First-principles data

According to r²SCAN+rVV10, the MgAl2Te4 (211) surface (I-4) has a specific surface energy of 0.56 J/m².
According to r²SCAN, the HfMoAl6 (111) surface (P4/mmm) has a specific surface energy of 1.67 J/m².
According to r²SCAN, the MgNb2O6 (010) surface (Pbcn) has a specific surface energy of 1.05 J/m².
According to r²SCAN+U, the (11-20) surface of GaMoF6 (R-3) has a specific surface energy of 0.95 J/m².